First-principles data

gaseous CrH⁻, quintet, anion of: chromium monohydride; ωB97X-D3(BJ) (remark: a ground state's spin is unsure); Cr Hirshfeld charge: -0.70 e; H Hirshfeld charge: -0.30 e; unpaired spin population on chromium from Hirshfeld analysis: 4.04; unpaired spin population on hydrogen from Hirshfeld analysis: -0.04
gaseous CrO3⁻, doublet, anion of: chromium trioxide; ωB97X-D3(BJ); Cr Hirshfeld charge: 0.55 e; Hirshfeld charge on each O atom: -0.52 e; unpaired spin population on chromium from Hirshfeld analysis: 1.12; Hirshfeld spin population ρ_spin of each O: -0.04
gaseous CrOF3, name: trifluorooxochromium; ωB97X-D3(BJ); Cr Hirshfeld charge: 0.89 e; O Hirshfeld charge: -0.21 e; least positive Hirshfeld partial charge among the fluorine atoms: -0.23 e; highest Hirshfeld charge on any F atom: -0.22 e; unpaired spin population on chromium from Hirshfeld analysis: 0.96; unpaired spin population on oxygen from Hirshfeld analysis: -0.11
gaseous CrF4, name: chromium tetrafluoride; ωB97X-D3(BJ); Cr Hirshfeld charge: 0.90 e; Hirshfeld charge on each F atom: -0.22 e; unpaired spin population on chromium from Hirshfeld analysis: 1.77; Hirshfeld spin population ρ_spin of each F: 0.06